Calculated properties

We ran r²SCAN on the (310) surface of cubic Sc2GeSe4 (space group Fd-3m) and found that its surface energy is 0.49 J/m2.

When the (11-1) surface of Y17Bi6ScO36 (space group P1) is calculated with r²SCAN, the surface energy is 1.08 J/m2.

We ran r²SCAN on the (211) surface of Hf2TaSi2 (space group P4/mbm) and found that its surface energy is 2.33 J/m2.

When the (111) surface of orthorhombic Au2GeSe2S (space group Cmc2_1) is calculated with r²SCAN+rVV10, the surface energy is 0.22 J/m2.

When the (112) surface of D023 ZrAl3 is calculated with r²SCAN, the surface energy is 1.67 J/m2.

We ran r²SCAN on the (114) surface of tetragonal CaPd2Cu (space group I4/mmm) and found that its surface energy is 0.90 J/m2.

We ran r²SCAN on the (123) surface of Cs2Zn3SnP4 (space group Ibam) and found that its surface energy is 0.35 J/m2.

We ran r²SCAN on the (11-26) surface of BaMgO2 (space group R-3m) and found that its surface energy is 0.20 J/m2.

When the (100) surface of cubic CaSc2O4 (space group Fd-3m) is calculated with r²SCAN, the surface energy is 1.02 J/m2.

We ran r²SCAN+rVV10 on the (01-12) surface of rhombohedral Sb3Te2 (space group R-3m) and found that its surface energy is 0.29 J/m2.

When the (111) surface of zinc-blende GeSi (space group F-43m) is calculated with r²SCAN (remark: may be polar), the surface energy is 1.59 J/m2.

We ran r²SCAN on the (100) surface of monoclinic KCdGe (space group P2_1/c) and found that its surface energy is 0.26 J/m2.

We ran r²SCAN+rVV10 on the (001) surface of CsAuTe2Se (space group C2/c) and found that its surface energy is 0.23 J/m2.

We ran r²SCAN on the (001) surface of orthorhombic ScInN2 (space group Pna2_1) (remark: may be polar) and found that its surface energy is 1.65 J/m2.

We ran r²SCAN+D4 on the (10-14) surface of rhombohedral Sb4Te3 (space group R-3m) and found that its surface energy is 0.42 J/m2.

When the (130) surface of orthorhombic Pt3Te2 (space group Cmcm) is calculated with r²SCAN (remark: perhaps lowered by a distortion), the surface energy is 0.28 J/m2.